First-principles data

Within HISS, C_O near the a-HfO2/a-In2O3 interface (6.4 angstroms inside the In2O3 (amorphous) from interface 1) (remark: one site in one model; one charge is only metastable; includes a wider rearrangement of the stack; a lower state of another sort isn't counted; an unsure charge correction; the same calculation in HSE06 missed its lab check) is found to have a (+6/+5) charge transition level above the VBM of amorphous In2O3 of 4.94 eV.